At the r²SCAN level, Np2Se5 (space group P4_2/nmc, No. 137) shows an average Np Bader charge of 1.85 e and an average Se Bader charge of -0.74 e.